{"formula": "gas-phase abstraction from In(CH3)3 by OH to form In(CH2)(CH3)2 and H2O", "xc": "transition-state theory with Eckart tunneling on PBE0-D3(BJ)//ωB97X-D3(BJ)", "remark": "in ωB97M-V at 300 °C it's limited by collisions, so only an upper bound; overstated, as the saddle lies below the reactants", "decadic logarithm of the reaction rate constant in cm³ per molecule per second at 100 °C in the high-pressure limit": -9.2, "decadic logarithm of the reaction rate constant in cm³ per molecule per second at 200 °C in the high-pressure limit": -9.2, "decadic logarithm of the reaction rate constant in cm³ per molecule per second at 300 °C in the high-pressure limit": -9.2, "decadic logarithm of the reaction rate constant in cm³ per molecule per second at 400 °C in the high-pressure limit": -9.2}
{"formula": "(101)-oriented α-cristobalite SiO2 with surface concentrations of 2.4 × 10¹⁴ OSi(CH3)3/cm² and 2.4 × 10¹⁴ OH/cm²", "case": "N atom (in N2O; bonded to N and O) of reacted N2O (turned into CH3N2O (with CH3 from the slab, on Si)), 0.61 nm⁻² coverage", "xc": "PBEsol ΔSCF on r2SCAN+rVV10 geometries", "remark": "its lab check passed, but had no case like this; one of several forms of this termination; other products may be lower", "N 1s binding energy (referenced to the vacuum level of the adsorbate-free surface, calibrated to one measured line) [eV]": 406.75}
{"formula": "a free-standing (111) film of 5 cation layers cut from rhombohedral (R3) HfO2", "case": "indexed on a 5.1 × 5.1 × 5.1 Å cell, with 4 H2O taken up on each face per 44 Å² cell, faces named by its polarization as cut", "xc": "r2SCAN+rVV10", "remark": "not checked against measurements; the film left that phase as it relaxed, and what it became depends on the search", "average bond length in cation layer 1 from the positive polar surface [angstrom]": 2.096, "average bond length in cation layer 2 from the positive polar surface [angstrom]": 2.103, "average bond length in cation layer 3 from the positive polar surface [angstrom]": 2.105, "average bond length in cation layer 4 from the positive polar surface [angstrom]": 2.102, "average bond length in cation layer 5 from the positive polar surface [angstrom]": 2.109}
{"formula": "amorphous hydrogenated silicon carbide (a-SiC:H) containing 42 at.% hydrogen (Si40C44H60 model)", "case": "reaction Si-CH3 + H2O → Si-OH + CH4 of one molecule with one Si-CH3 bond, typical-bond average, N = 3", "xc": "PBE0-D3(BJ) on r2SCAN+rVV10 geometries", "remark": "the same calculation in r2SCAN+rVV10 missed its lab check on reaction energies; the glass is a bond-switching model", "reaction energy ΔE (from the isolated molecule and bare glass, byproduct released as gas, negative if favorable) [eV]": -1.14}
{"formula": "the gas-phase reaction WO(NMe2)4 → WO(NMe2)3 + NMe2", "xc": "r2SCAN-D4//PBE0-D3(BJ)", "remark": "not checked against measurements", "BDE_298 [kJ mol⁻¹]": 214.2}
{"formula": "clean germanium (100) surface with buckled Ge-Ge dimers and p(2×2) periodicity", "case": "etch step (*Ge)2(*GeCl)GeCl → the surface without it + GeCl2(g) (GeCl2 leaving, with its neighbour's Cl; once the site has reacted with 1 Cl2), periodic surface cell, 1.28 nm² in area", "xc": "r2SCAN+rVV10", "remark": "not checked against measurements; for the first to leave a perfect terrace; it's only for a move to another site; other bonds change too", "ΔE to the adsorbed final state, prior to desorption [eV]": 2.28}
{"formula": "gaseous WF2", "xc": "ωB97M-V//PBE0-D3(BJ)", "remark": "spin-orbit coupling is treated only roughly; a ground state's spin is unsure", "spin multiplicity 2S+1 of the electronic ground state": 3}
{"formula": "an isolated pair of neutral Ge and Bi atoms", "case": "lowest electronic state found, relative to the separate atoms", "xc": "scalar-relativistic r2SCAN", "remark": "not checked against measurements; lacks spin-orbit coupling, which matters here", "potential energy of interaction with the atoms 1.1 Å apart [eV]": 141.3, "potential energy of interaction with the atoms 1.2 Å apart [eV]": 89.96, "potential energy of interaction with the atoms 1.3 Å apart [eV]": 57.76, "potential energy of interaction with the atoms 1.4 Å apart [eV]": 37.09, "potential energy of interaction with the atoms 1.5 Å apart [eV]": 23.51, "potential energy of interaction with the atoms 1.6 Å apart [eV]": 14.47}
{"formula": "Si2H6* + F* → SiH3SiH2* + HF* on the Si-terminated PtSi(011) surface (b < a < c)", "xc": "rev-vdW-DF2", "remark": "this method missed its lab check; only an estimate, as no saddle converged", "activation energy relative to the separately adsorbed reactants [eV]": 1.12}
{"formula": "monoclinic (P21/c) ZrO2 with Lu on 3.12% of the cation sites and Ta on 3.12% of the cation sites", "case": "stress-free, one quasi-random Zr30LuTaO64 cell", "xc": "HSE06 hybrid DFT", "remark": "not checked against measurements", "calculated band gap (counting any defect levels) [eV]": 5.16}
{"formula": "amorphous In-Ga-Zn-O (In:Ga:Zn = 4:2:3)", "case": "O atom (neighbours Ga at 1.88 Å (which has 4 O), In at 2.05 Å (5 O), In at 2.06 Å (5 O); 2.43 Å from the defect) at an O vacancy (charge 0; the missing O was bonded to 3 In and 1 Zn; nearest metals Zn at 1.8 Å, In at 2.1 Å, In at 2.6 Å, In at 2.7 Å and Ga at 3.1 Å), smeared by 1 eV, energy axis anchored to the peak position measured for ZnO", "xc": "r2SCAN with a full core hole", "remark": "not checked against measurements; a learned potential made the glass", "O K-edge absorption cross section at the 1st of 5 peaks [Mb]": 0.70, "O K-edge XAS peak cross-section (peak 2 of 5) [Mb]": 0.88, "absolute height of the 3rd of 5 oxygen K-edge absorption peaks [Mb]": 0.71, "cross section at the 4th of 5 maxima in the O K-edge XANES [Mb]": 0.69, "cross section at the 5th of 5 maxima in the O K-edge XANES [Mb]": 0.50}
{"formula": "amorphous InGaZnO4 of low density (5.53 g/cm³)", "case": "O atom (bonded to 2 In, 1 Ga and 1 Zn; 2.73 Å from the defect) at interstitial H (charge +1; as a hydroxyl; nearest metals Zn at 2.4 Å, Zn at 2.4 Å, Zn at 2.4 Å, Ga at 2.4 Å and In at 2.7 Å)", "xc": "r2SCAN meta-GGA", "remark": "not checked against measurements; a learned potential made the glass; without the cell's charged background, about 0.2 eV higher per unit of positive charge; with the core hole its sign may differ", "initial-state chemical shift of the O 1s binding energy from its mean in the defect-free film [eV]": 0.73, "initial-state ΔBE(O 1s) vs. the same atom without the defect [eV]": 0.04}